* wurtzite GaN, Re_Ga center, charge +3, spin 1/2, about Cs symmetry, nucleus: Ga with 4 N at 1.91 to 2.09 Å, 3.29 Å from the atom with the most spin: hybrid DFT (HSE06) ⁶⁹Ga quadrupole coupling constant 48.9 MHz, asymmetry parameter η 0.03, site spin magnetisation (Voronoi-cell integration) 0.002 electrons
* β-Ga2O3 (C2/m), Mg on Ga's site next to Si on Ga's site, charge +1, spin 1/2, on the Ga site with 4 O at a mean 1.84 Å and the Ga site with 6 O at a mean 2.00 Å, about C1 symmetry, nucleus: Ga with 4 O at 1.82 to 1.86 Å, 3.27 Å from the atom with the most spin: PBEsol on HSE06 geometries ⁶⁹Ga quadrupole coupling constant -22.6 MHz, site spin magnetisation (Voronoi-cell integration) -0.001 electrons